DD-PBE0 on HSE06 geometries run on baddeleyite (zirconium(IV) oxide), Nb–Ge defect pair (Nb_{Zr}–Ge_{Zr}), charge -2, spin 1/2, about C1 symmetry, nucleus: Zr with 7 O at 2.05 to 2.28 Å, 3.42 Å from the atom with the most spin (remark: hardly checked against measurements for such a metal; the isotropic part is numerically unsure by about 3 MHz; the isotropic part lacks core polarization) finished: isotropic ⁹¹Zr hyperfine coupling a = -11.9 MHz
HSE06 run on HfZrO4 (Pc), C on O's site next to La on Hf's site, polar orthorhombic phase, Hf and Zr in alternate (001) planes, charge 0, spin 1/2, on the O site with 2 Hf and 2 Zr at a mean 2.19 Å, about C1 symmetry, nucleus: Zr with 6 O at 2.05 to 2.18 Å and 1 C at 2.59 Å, 2.59 Å from the atom with the most spin (remark: this charge is never the stable one; the isotropic part is numerically unsure by about 3 MHz; the isotropic part lacks core polarization) finished: isotropic ⁹¹Zr hyperfine coupling a = -36.2 MHz
PBEsol on HSE06 geometries run on m-hafnium(IV) oxide, Zr–N defect pair (Zr_{Hf}–N_{O}), charge +2, spin 1/2, on the O site with 3 Hf at a mean 2.08 Å, about C1 symmetry, nucleus: Zr with 6 O at 2.04 to 2.28 Å and 1 N at 2.15 Å, part of the defect, 2.15 Å from the atom with the most spin (remark: the isotropic part is numerically unsure by about 3 MHz; the isotropic part lacks core polarization) finished: isotropic ⁹¹Zr hyperfine coupling a = 2.53 MHz
HSE06 run on α-quartz SiO2 (P3221), S on O's site next to Zr on Si's site, charge +3, spin 1/2, about C1 symmetry, nucleus: Zr with 6 O at 1.88 to 2.63 Å, part of the defect, 3.82 Å from the atom with the most spin (remark: the isotropic part is numerically unsure by about 3 MHz; the isotropic part lacks core polarization) finished: isotropic ⁹¹Zr hyperfine coupling a = 0.77 MHz
DD-PBE0 on HSE06 geometries run on α-Al2O3 (R-3c), Ca on Al's site next to Zr on Al's site, charge -1, spin 1/2, about C3 symmetry, nucleus: Zr with 6 O at 2.07 to 2.14 Å, part of the defect and with the most spin (remark: hardly checked against measurements for such a metal; much of the isotropic part may be the PAW potential's error; the isotropic part is numerically unsure by about 3 MHz; the orbital term is left out, and may be large; the isotropic part lacks core polarization) finished: isotropic ⁹¹Zr hyperfine coupling a = 95.7 MHz
DD-PBE0 on HSE06 geometries run on hexagonal lanthanum sesquioxide (P-3m1), Zr–Al defect pair (Zr_{La}–Al_{La}), charge 0, spin 1/2, about Cs symmetry, nucleus: Zr with 5 O at 2.05 to 2.34 Å and 1 Al at 3.12 Å, part of the defect and with the most spin (remark: hardly checked against measurements for such a metal; this charge is never the stable one; much of the isotropic part may be the PAW potential's error; the isotropic part is numerically unsure by about 3 MHz; the orbital term is left out, and may be large; the isotropic part lacks core polarization) finished: isotropic ⁹¹Zr hyperfine coupling a = -144 MHz
HSE06 run on zircon-type ZrSiO4, silicon–oxygen divacancy (Va_{Si}–Va_{O}), charge -3, spin 1/2, about Cs symmetry, nucleus: Zr with 7 O at 2.00 to 2.36 Å, 3.71 Å from the atom with the most spin (remark: hardly checked against measurements for such a metal; much of the isotropic part may be the PAW potential's error; the isotropic part is numerically unsure by about 3 MHz; the orbital term is left out, and may be large; the isotropic part lacks core polarization) finished: isotropic ⁹¹Zr hyperfine coupling a = -22.4 MHz